First-principles data

DD-RSH-CAM run on Ti(SeO3)2 (P21/c), F substituting for O, Wyck. 4e, frac. coords [0.1, 0.05, 0.75] finished: transition level above valence band (+1/0) = 3.76 eV, transition level below conduction band (+1/0) = 1.67 eV, transition level above valence band (0/-1) = 4.13 eV, transition level below conduction band (0/-1) = 1.30 eV